Within SevenNet-l3i5 (machine-learned potential), O substituting for N in BaPdN [P42/mmc] (1 in 8) is found to have a substitution energy of -2.6 eV. Within r2SCAN+rVV10, a Zn_{Cu} center in CuAu-ordered copper aluminum selenide (on 1 of 8 sublattice sites) (remark: doubtful) is found to have a substitution energy of 1.4 eV. Vanadium at the Hf position in Ba2YHfO6 [Fm-3m, cubic] (on 1 of 4 sublattice sites) was studied in DFT (PBEsol), where its substitution energy equals 1.1 eV. A Co_{Ni} center in ZrNiSi2 [Cmcm, orthorhombic] (on 1 of 8 sublattice sites) was studied in HSE06 hybrid DFT, where its substitution energy equals 0.5 eV. A Re_{Ta} center (site 2 of 2) in 6R-tantalum(IV) selenide (on 1 of 8 sublattice sites) was studied in r2SCAN+rVV10, where its substitution energy equals 1.1 eV. Within r2SCAN+rVV10, a Bi_{Te} center (site 2 of 3) in Hf2NbS3Te3 [P3m1, trigonal] (on 1 of 12 sublattice sites) (remark: doubtful) is found to have a substitution energy of 1.5 eV. Au substituting for Pd (11-fold site) in BaPd4B [Pnma] (1 in 16) was studied in DFT (PBEsol), where its substitution energy equals 0.1 eV. Within DFT (PBEsol), a Hf_{Zr} center in zirconium monogermanide [Pnma, orthorhombic] (on 1 of 16 sublattice sites) is found to have a substitution energy of 0.4 eV. Within HSE06 hybrid DFT, Co substituting for Fe in Zr3FeSi3 [C2/m] (1 in 6) is found to have a substitution energy of -0.9 eV. Within DFT (PBEsol), Zn substituting for Rh in TiRh3 [Pm-3m] (1 in 24) is found to have a substitution energy of 0.0 eV. A Zn_{Cd} center in CsAgCdTe2 [I-4m2, tetragonal] (on 1 of 5 sublattice sites) was studied in r2SCAN meta-GGA, where its substitution energy equals 0.2 eV. Within r2SCAN meta-GGA, Bi substituting for Sn in CdSnO3 [Pnma] (1 in 8) is found to have a substitution energy of 3.1 eV. A N_{O} center (site 5 of 7) in LaTi3O7 [P2_1/m, monoclinic] (on 1 of 28 sublattice sites) was studied in HSE06 hybrid DFT (remark: doubtful: the cell isn't fully relaxed), where its substitution energy equals 2.6 eV. A Sb_{S} center (site 2 of 5) in CdZn7S5Se3 [P3m1, trigonal] (on 1 of 15 sublattice sites) was studied in MACE-MPA-0 (machine-learned potential), where its substitution energy equals 2.1 eV. A Cu_{Si} center in zinc orthosilicate-V [Imma, orthorhombic] (on 1 of 4 sublattice sites) was studied in AM05 (remark: doubtful: it includes the strain energy of another functional's geometry), where its substitution energy equals 8.6 eV. A Sc_{Sr} center (13-fold site) in Ba5Sr5Mg2 [C2/m, monoclinic] (on 1 of 15 sublattice sites) was studied in DFT (PBEsol), where its substitution energy equals 1.1 eV. Within r2SCAN meta-GGA, a Ni_{Co} center in zinc cobaltite [I4_1/amd, tetragonal] (on 1 of 8 sublattice sites) (remark: doubtful: it includes the strain energy of another functional's geometry) is found to have a substitution energy of 0.9 eV. Within PET-OMAD-S (machine-learned potential), N substituting for Se (next to 2 Cu and 2 Ge) in orthorhombic Cu2GeSe3 [Imm2] (1 in 15) is found to have a substitution energy of 1.1 eV. Within DFT (PBEsol), a Pd_{Pt} center in PtTe5 [Cmmm, orthorhombic] (on 1 of 6 sublattice sites) (remark: doubtful) is found to have a substitution energy of 0.0 eV. A Na_{Al} center (site 1 of 2) in strontium dialuminate [C2/c, monoclinic] (on 1 of 8 sublattice sites) was studied in r2SCAN meta-GGA, where its substitution energy equals 8.5 eV. Within SevenNet-l3i5+D3(BJ) (machine-learned potential), a Zn_{In} center in K2TlInO4 [P2/m, monoclinic] (on 1 of 4 sublattice sites) is found to have a substitution energy of 1.6 eV. Within r2SCAN meta-GGA, a Zn_{Ga} center in Sc4Rh2PtGa [R-3m, rhombohedral] (on 1 of 4 sublattice sites) is found to have a substitution energy of 0.4 eV. An Ag_{Pt} center in SrPtAl6 [P4/mmm, tetragonal] (on 1 of 4 sublattice sites) was studied in DFT-LDA (remark: doubtful: it includes the strain energy of another functional's geometry), where its substitution energy equals 2.4 eV. Within SevenNet-0 (machine-learned potential), a Mn_{Ti} center (site 1 of 3) in HfTi3C2N2 [P4mm, tetragonal] (on 1 of 12 sublattice sites) is found to have a substitution energy of 3.2 eV. A Pb_{Al} center (site 2 of 5) in Al5B2P2As5 [R3m, rhombohedral] (on 1 of 15 sublattice sites) was studied in DFT (PBEsol), where its substitution energy equals 2.4 eV. An As_{Fe} center in B2 CoFe (on 1 of 16 sublattice sites) was studied in DFT (PBEsol), where its substitution energy equals -0.2 eV. Within SevenNet-l3i5 (machine-learned potential), O substituting for N (next to 2 Al, 3 In and 1 Sc) in Sc2In3AlN6 [P2/m] (1 in 12) is found to have a substitution energy of -2.7 eV. A Pb_{As} center (4-fold site) in CdAs4 [P2_1/c, monoclinic] (on 1 of 24 sublattice sites) was studied in PET-OMat-S (machine-learned potential), where its substitution energy equals 0.5 eV. Within r2SCAN+rVV10+SOC, a Bi_{Pb} center (site 1 of 4) in Pb7S5Se2 [C2/m, monoclinic] (on 1 of 21 sublattice sites) (remark: doubtful: it includes the strain energy of another functional's geometry) is found to have a substitution energy of 0.9 eV. A Ti_{Al} center in β1-Cu3Al [Fm-3m, cubic] (on 1 of 8 sublattice sites) was studied in r2SCAN+SOC (remark: doubtful), where its substitution energy equals 1.1 eV. A B_{Se} center (site 3 of 3) in zirconium triselenide [P2_1/m, monoclinic] (on 1 of 24 sublattice sites) was studied in rVV10, where its substitution energy equals 3.8 eV. Within r2SCAN meta-GGA, a Sn_{In} center in La3RhAg2In3 [P31m, trigonal] (on 1 of 9 sublattice sites) is found to have a substitution energy of -0.4 eV.